Crystal, Symmetry, Method, Reflectance at a wavelength of 450 nm [%], Reflectance at a wavelength of 550 nm [%], Reflectance at a wavelength of 633 nm [%], Reflectance at a wavelength of 650 nm [%]
SrLa2YCo, P4/mmm, r²SCAN, 57, 56, 49, 49
LaY2AlO, P4/mmm, r²SCAN, 57, 58, 63, 64
K2InSb, Pbcm, r²SCAN+rVV10, 41, 39, 35, 35
ordered CaNi2Sb0.5As1.5, P-4m2, r²SCAN, 32, 40, 50, 52
Ca6Pd5Zn, Immm, r²SCAN, 52, 67, 74, 75
LaAgSn2, Cmcm, r²SCAN, 54, 55, 52, 52
Ca2LaAg9, R-3m, r²SCAN, 59, 74, 76, 76
Hf3Pd, Cmcm, r²SCAN, 57, 58, 59, 59
La2NiAgZn, P21/m, r²SCAN, 52, 58, 59, 60
Ir2PtZn6, P6/mmm, r²SCAN, 45, 53, 54, 55
AuCu3-type PrSn3, -, r²SCAN, 69, 71, 74, 75
LaRh2GaSb, P4/nmm, r²SCAN, 47, 50, 47, 48
SrIrPdGa2, P4/nmm, r²SCAN, 53, 58, 60, 61
Ti4Ni3Pd, R-3m, r²SCAN, 50, 42, 40, 42
Y3Ru2Zn3, Cmcm, r²SCAN, 57, 58, 58, 57
LuNi2 Laves phase, Fd-3m, r²SCAN, 54, 63, 61, 62
Rh8Pt2Al, C2/m, r²SCAN, 73, 78, 80, 80
LaSc3Ni8, P3m1, r²SCAN, 58, 61, 61, 61
Dy4NiGa12, Im-3m, r²SCAN, 65, 65, 64, 63
Rh2Sb, Pnma, r²SCAN, 49, 55, 55, 56
Pd2InS3, P-3m1, r²SCAN, 50, 44, 41, 41
Y3Pt12Sb, P4/mmm, r²SCAN, 62, 56, 52, 52
YCoC, P4/mmm, r²SCAN, 46, 45, 48, 49
CaPd3Sn, Cmcm, r²SCAN, 49, 57, 60, 60